Task: estimate the r2SCAN+rVV10 result for La-doped Pbcn HfO$_2$ (6.25 cat.% La) with compensating O vacancies on 1.56% of O sites (clamped to the polar phase's (111) plane at +1% biaxial strain, in its own lowest orientation, one quasi-random Hf30La2O63 cell).
Answer: effective coordination number of lanthanum 6.7, average length of bonds to La 2.410 Å, effective coordination number of hafnium 5.9, average length of bonds to Hf 2.093 Å, effective coordination number of oxygen 2.9 and average length of bonds to O 2.102 Å

Q: What does r2SCAN+rVV10 give for vacancy-compensated La-doped HfO$_2$ in the antipolar Pbca structure, 12.5% La on cation sites, 3.12% V_O on O sites (clamped to the polar phase's (001) plane at -2% biaxial strain, in its own lowest orientation, one quasi-random Hf28La4O62 cell)?
A: The effective coordination number of lanthanum is 6.9, the average length of bonds to La is 2.416 Å, the effective coordination number of hafnium is 6.5, the average length of bonds to Hf is 2.125 Å, the effective coordination number of oxygen is 3.2 and the average length of bonds to O is 2.136 Å.